| Compound | Symmetry | Case | Method | Remark | E_surf [J m⁻²] | experimental value |
|---|---|---|---|---|---|---|
| (100) Ti2BC surface | No. 11 | 8.7 Å film | CHGNet 0.3.0 (machine-learned potential) | - | 1.4 | - |
| (11-20) Ga2AlP2As surface | No. 156 | 7.8 Å film | DFT-r2SCAN | doubtful: it includes the strain energy of another functional's geometry | 0.9 | - |
| TiPdSi2 | Pmc21 | (010) surface, 9.5 Å film | PET-OMAD-S (machine-learned potential) | - | 1.5 | - |
| (11-20) In2AlPSb2 surface | No. 156 | 6.5 Å film | DFT (LDA) | doubtful: it includes the strain energy of another functional's geometry | 0.5 | - |
| (11-20) wurtzite AlSb surface | - | 6.5 Å film | DFT-PBEsol | doubtful: it includes the strain energy of another functional's geometry | 0.6 | - |
| (001) CuS surface | No. 63 | 13.2 Å film | DFT (LDA) | - | 0.8 | - |
| (110) FeNi2 surface | No. 47 | 8.1 Å film | DFT (LDA) | doubtful: it includes the strain energy of another functional's geometry | 2.9 | - |
| (101) RuNi surface | No. 123 | 4.2 Å film | DFT-PBE | - | 1.9 | - |
| (001) α-MoSi2 surface | No. 139 | 11.7 Å film | PET-MAD-S 1.6 (machine-learned potential) | - | 2.1 | - |
| Ta2O5 | Cmmm | (010) surface, 13.1 Å film | DFT-r2SCAN | - | 0.8 | - |
| CdBeSeTe | P3m1 | (11-20) surface, 12.5 Å film | r2SCAN+rVV10 | - | 0.4 | - |
| Li2Bi2Se3S | Imm2 | (100) surface, 14.0 Å film | PET-OMAD-S (machine-learned potential) | - | 0.3 | - |
| (111) Fe surface | No. 225 | 3.9 Å film | DFT-PBE | doubtful | 2.5 | Fe (δ, Im-3m): mean surface energy = 1.91 J/m² (at melting point, in argon, zero creep) |
| (001) rocksalt LuN surface | - | 11.8 Å film | DFT-r2SCAN | doubtful: it includes the strain energy of another functional's geometry | 1.3 | - |
| (010) ordered Ge0.5Sn0.5O2 surface | No. 65 | 9.8 Å film | DFT-PBE | doubtful: it includes the strain energy of another functional's geometry | 1.0 | - |
| (001) Ni3Sn4 surface | No. 12 | 15.0 Å film | SevenNet-0 (machine-learned potential) | - | 0.6 | - |